DFT results

Crystal & Symmetry & System & Method & Remark & Result \\
\hline
amorphous InGaZnO4 of low density (5.24 g/cm³) & - & O atom (bonded to 3 In and 1 Zn; 3.28 Å from the defect) at an O vacancy (charge +2; the missing O was bonded to 2 In and 1 Ga; nearest metals In at 2.4 Å, Ga at 2.5 Å, In at 2.6 Å, Ga at 3.2 Å and In at 3.4 Å) & HSE06 on r2SCAN geometries & such values missed their lab check; a learned potential made the glass & ¹⁷O quadrupole coupling C_Q (eQV_zz/h) 3.17 MHz \\
Sn4P3 & R-3m & crystal structure from r2SCAN & PBEsol + Boltzmann transport with a constant mean free path & not checked against measurements & relative resistivity change in a transverse magnetic field (orbital effect, averaged over three axes, B times mean free path of 100 T nm) 4.7 %; relative resistivity change in a transverse magnetic field (orbital effect, averaged over three axes, B times mean free path of 1000 T nm) 93 %; ordinary (orbital) longitudinal magnetoresistance averaged over three axes at a field–mean-free-path product of 100 T nm 2.3 %; ordinary (orbital) longitudinal magnetoresistance averaged over three axes at a field–mean-free-path product of 1000 T nm 44 % \\
α-cristobalite SiO2(101) with 4.9 single silanols per nm² & - & ordered monolayer of the silanetriol C8H20O3Si (O-H* + R-Si(OH)3 → O-Si(OH)2R* + H2O, R = octyl) & r2SCAN+rVV10 on rev-vdW-DF2 geometries & this kind of calculation missed its lab check; the silanes aren't cross-linked & optimal packing density in terms of energy per molecule, comparing 2.45 and 4.9 2.45 molecules/nm² \\
a free-standing (111) film of 5 cation layers cut from monoclinic (P21/c) HfO2 & - & at -1.5% biaxial strain, bare & r2SCAN+rVV10 & the same calculation in HSE06 missed its lab check; the k-mesh can miss a band edge & average bulk-referenced IP of the two surfaces 7.54 eV \\